PBE run on B2 FeCo (Pm-3m) finished: maximum local moment m_max = 2.81 μ_B, μ_0M_s = 2.29 T, modulus of the electron spin polarization P(E_F) = 58 %, energy change from FM to the most stable non-FM ordering = 200 meV per magnetic atom; vs measured: ordered moment = 2.9 μB (for Fe, ordered alloy, neutron diffraction and magnetometer), saturation magnetisation = 2.433 T (wairauite)
r²SCAN+U+rVV10 run on MnNiCs2Cl6 (#123) finished: maximum local moment m_max = 4.44 μ_B, μ_0M_s = 0.00 T, energy change from FM to the most stable non-FM ordering = -77 meV per magnetic atom
r²SCAN+rVV10 run on technetium(IV) chloride (TcCl4) (#64) finished: maximum local moment m_max = 1.81 μ_B, μ_0M_s = 0.00 T, energy change from FM to the most stable non-FM ordering = -57.6 meV per magnetic atom
r²SCAN run on Fe5Ti4Sb4 (#215) finished: maximum local moment m_max = 2.65 μ_B, μ_0M_s = 0.28 T, modulus of the electron spin polarization P(E_F) = 49 %
PBE run on Cu2LaO4 (#15) finished: maximum local moment m_max = 0.37 μ_B, μ_0M_s = 0.00 T, modulus of the electron spin polarization P(E_F) = 0.0 %, energy change from FM to the most stable non-FM ordering = -1 meV per magnetic atom
r²SCAN+U run on Ba2CuUO6 (I4/m) finished: maximum local moment m_max = 0.65 μ_B, μ_0M_s = 0.00 T, energy change from FM to the most stable non-FM ordering = -2 meV per magnetic atom
r²SCAN run on RuCrV2P4 (#64) finished: maximum local moment m_max = 2.24 μ_B, μ_0M_s = 0.05 T, modulus of the electron spin polarization P(E_F) = 14 %
r²SCAN run on CoLa3Sb4Te2 (#129) (remark: the magnetic order is undecided) finished: maximum local moment m_max = 1.32 μ_B, μ_0M_s = 0.05 T, modulus of the electron spin polarization P(E_F) = 19 %, energy change from FM to the most stable non-FM ordering = 0.0 meV per magnetic atom
r²SCAN+rVV10 run on Co3NaO6 (#12) finished: maximum local moment m_max = 0.89 μ_B, μ_0M_s = 0.00 T, modulus of the electron spin polarization P(E_F) = 100 %, energy change from FM to the most stable non-FM ordering = -11.6 meV per magnetic atom
r²SCAN run on NiLi2N (#123) finished: maximum local moment m_max = 0.45 μ_B, μ_0M_s = 0.00 T, modulus of the electron spin polarization P(E_F) = 0.0 %, energy change from FM to the most stable non-FM ordering = -18 meV per magnetic atom
r²SCAN run on Be2Co3P (#164) finished: maximum local moment m_max = 0.47 μ_B, μ_0M_s = 0.00 T, modulus of the electron spin polarization P(E_F) = 0.0 %, energy change from FM to the most stable non-FM ordering = -9 meV per magnetic atom
r²SCAN run on Cs6Cu4O9 (Cm) finished: maximum local moment m_max = 0.50 μ_B, μ_0M_s = 0.00 T, energy change from FM to the most stable non-FM ordering = -1 meV per magnetic atom